Simulation summary

Formula & Functional & Remark & Result \\
\hline
isolated Ga adatom on Pt(111) & transition-state theory on PBEsol with r²SCAN+rVV10's prefactor & the same calculation in r2SCAN+rVV10 missed its lab check on barriers & single-path hopping rate in the most favourable direction at 25 °C 3.3e+09 s⁻¹; single-path hopping rate in the most favourable direction at 100 °C 1.3e+10 s⁻¹; single-path hopping rate in the most favourable direction at 250 °C 5.8e+10 s⁻¹ \\
isolated Cr adatom on Cu(111) & transition-state theory on RPBE with r²SCAN+rVV10's prefactor & the same calculation in r2SCAN+rVV10 missed its lab check on barriers; only a scale, as the barrier is under 3 kT & single-path hopping rate in the most favourable direction at 25 °C 6.2e+11 s⁻¹; single-path hopping rate in the most favourable direction at 100 °C 7.4e+11 s⁻¹; single-path hopping rate in the most favourable direction at 250 °C 9.1e+11 s⁻¹; single-path hopping rate in the most favourable direction at 400 °C 1e+12 s⁻¹ \\